With r2SCAN, we obtain for ZrTi2PtN (zirconium titanium platinum nitride) (P4/mmm) a formation enthalpy of -1.3 eV/atom.

Calculations on K2S2O5 (P21/m) with r2SCAN yield a bandgap pressure coefficient αP of 33.0 meV/GPa, a calculated volume deformation potential of the band gap aV of -0.69 eV, a calculated slope of the minimum direct gap vs. ln(V/V0) of -0.95 eV and a bulk modulus −V(∂P/∂V) of 21.0 GPa.

Calculations on germanium(II) sulfide (P212121) with r2SCAN (remark: elastically unstable) yield an elastic tensor component C44 of 12.5 GPa, an elastic tensor component C55 of 9.8 GPa and an elastic tensor component C66 of -4.7 GPa.

With r2SCAN, we obtain for the La-Pd-Pt-Sn compound La2Pd4PtSn3 (P-4m2) a plasma frequency of 4.51 eV, a √⟨v_F²⟩ of 5.50 ×10⁵ m/s, a product of electrical resistivity ρ and carrier mean free path λ of 14.1 ×10⁻¹⁶ Ω m², a smallest intraband plasma frequency of 2.42 eV, a maximum plasma frequency of 5.25 eV and a resistivity scaling figure of merit ρλ for the best axis of 10.4 ×10⁻¹⁶ Ω m².

Calculations on the Pd-Zn compound PdZn5 (Cmmm) with r2SCAN yield a free-carrier plasma energy without interband screening of 8.55 eV, a minimum Drude plasma frequency over polarization directions of 8.16 eV, a lowest plasmon energy of 12.86 eV, a plasmonic figure of merit −ε′/ε″ at 633 nm of 0.84, a solar absorptance of an opaque sample of 23 % and a daylight transmittance of a 10 nm film of 23 %.

With r2SCAN, we obtain for La2Ir4SbAs3 (P-4m2) a free-carrier plasma energy without interband screening of 3.31 eV, a lowest plasmon energy of 16.73 eV, a solar absorptance of an opaque sample of 50 %, a daylight transmittance of a 10 nm film of 28 %, a hyperbolic bandwidth of 0.00 eV and an average interband dielectric loss factor ε″ over the 800–2500 nm band of 23.

Calculations on Fr2NaMoF6 (francium sodium molybdenum fluoride) (Fm-3m) with r2SCAN+U yield a volume per atom of 18 Å^3/atom.

Calculations on the Y-Mg-Ag compound Y5Mg4Ag (P4/mmm) with r2SCAN yield an elastic tensor component C11 of 67.0 GPa, an elastic tensor component C12 of 38.2 GPa, an elastic tensor component C13 of 39.4 GPa, an elastic tensor component C33 of 60.7 GPa, an elastic tensor component C44 of 38.8 GPa and an elastic tensor component C66 of 40.1 GPa.

Calculations on KTlReF6 (potassium thallium rhenium fluoride) (P-31c) with r2SCAN yield an effective density of states in the valence band at 300 K of 2.1e+20 per cm³, a valence-band separation Ev1 − Ev2 within the VBM spin channel of 0.02 eV and a depth of the opposite-spin valence-band top below the VBM of 2.40 eV.

With r2SCAN+rVV10, we obtain for NaH2I (Pmmn) an electron effective mass along a of 0.33 m0, an effective electron mass in the b direction of 0.33 m0 and an electron effective mass along [001] of 0.59 m0.

Calculations on rhombohedral double perovskite Ba2BiTaO6 with r2SCAN yield a Ta 5d electron count per atom (filled states) of 2.4, a centre of gravity of the occupied Ta 5d states with respect to the top of the valence band of -4.37 eV, an O 2p electron count per atom (filled states) of 5.1 and a centre of gravity of the occupied O 2p states with respect to the top of the valence band of -2.94 eV.

Calculations on the Y-Pt-Zn compound YPtZn (P-62m) with r2SCAN yield a hyperbolic bandwidth of 0.00 eV and an average interband dielectric loss factor ε″ over the 800–2500 nm band of 44.